With DD-RSH-CAM, we obtain for a K interstitial (Kᵢ) in monoclinic ZrO₂ (P2₁/c) a distance from the K atom to its nearest neighbour, O (charge +1) of 2.23 Å and a distance from the K atom to its nearest neighbour, O (charge 0) of 2.25 Å.